DFT results

Task: estimate the r2SCAN+D3(BJ)-ATM+SOC result for VMo3S8 (No. 25).
Answer: DOS within ~0.4 eV of EF 0.229 states/eV per atom

Task: estimate the PBE result for chromium replacing rhenium in Fe3Re (No. 194) (1 in 6).
Answer: lattice parameter a 5.065 Å, length of lattice vector c 4.039 Å, average distance from the dopant site to its 12 nearest neighbors 2.501 Å and relative variation of the volume per atom -0.984 %

Task: estimate the PET-MAD-S 1.6 (machine-learned potential) result for AlGa5Sb3P3 (No. 8).
Answer: arithmetic mean of the Voigt and Reuss shear moduli 38.36 GPa, VRH-averaged elastic modulus E 95.34 GPa, frequency of the highest optical mode at Γ in the computed cell 403.8 1/cm and formation energy referenced to the Cm phases of Ga5AlSb6 and Ga5AlP6 55.55 meV per atom

Q: What does r2SCAN give for selenium replacing phosphorus (site 2 of 3) in ordered NbAs0.25P0.75 (No. 9) (1 in 12) (remark: doubtful: it includes the strain energy of another functional's geometry)?
A: The substitutional energy is 0.44 eV.

Q: What does PBEsol give for a (111)-oriented surface of tungsten (5.5 Å film)?
A: The specific surface energy is 3.91 J/m^2.
As measured, W (Im-3m) has a mean surface energy of 2.9 J/m².

Task: estimate the r2SCAN result for Cs2MnF6 (Fm-3m).
Answer: maximum local spin moment 2.781 μB

Q: What does BLYP give for a (001)-oriented surface of cubic PtBaAs (6.7 Å film)?
A: The DOS within ~0.2 eV of EF is 0.328 states/eV per atom.

Task: estimate the PBE+D3(BJ) result for a sheet of Janus PtSSe (P3m1) (4 layers).
Answer: energy of cleavage 0.75 J/m^2

Q: What does PBE give for a (11-20)-oriented surface of TaVC2 (No. 166) (6.2 Å film)?
A: The average nearest-neighbor distance is 2.039 Å, the film thickness t from the outermost nuclear positions is 4.639 Å and the smallest interatomic separation is 1.952 Å.

Task: estimate the RPBE result for a neutral vacancy on the aluminum sublattice in galaxite (manganese aluminate) (28-atom cell) (remark: doubtful).
Answer: total spin moment ms of the cell 0.000 μB and maximum local spin moment 3.972 μB

Task: estimate the r2SCAN result for ordered Sn0.25Ge0.75O2 (No. 3).
Answer: average volume per atom 9.8 A^3/atom

Task: estimate the SCAN result for a neutral vacancy on the arsenic sublattice (next to 2 Ga and 2 In) in Ga2InAs3 (No. 8) (30-atom cell, from the pure elements) (remark: doubtful: it includes the strain energy of another functional's geometry).
Answer: formation enthalpy 3.01 eV

Task: estimate the LDA result for La2Pd4As3P (Amm2).
Answer: heat of formation -0.97 eV per atom

Task: estimate the PBEsol result for PtIrSi2 (No. 11).
Answer: heat of formation -0.79 eV per atom

Q: What does LDA give for a (111) slab of cerium trialuminide (about 10 Å thick, with Y for the outermost Ce)?
A: The WF is 4.05 eV.

Q: What does r2SCAN give for Mg5Hg3 (P63/mcm)?
A: The DOS within ~0.4 eV of EF is 0.281 states/eV per atom.